First-principles data

- OH-terminated amorphous InGaZnO₄ (6.9 OH nm⁻²), surface O atom (bonded to Ga, Zn and In, and to Zn of the adsorbate; 2.1 Å below the adsorbate-free surface's top heavy atom) beside the adsorbed product of the step O-ZnEt* + H2O → O-Zn(OH)* + C2H6 (earlier: ZnEt2 binds at O-H and loses Et as C2H6), at a coverage of 0.86/nm²: r2SCAN+rVV10 (remark: one small patch, and a learned potential made the glass; the surface is metastable, as it has a lower form; the product may have lower forms) oxygen–gallium bond length 1.91 angstrom, oxygen–zinc bond length 1.98 angstrom, oxygen–indium bond length 2.24 angstrom, length of the O-Zn bond to the adsorbed species 2.13 angstrom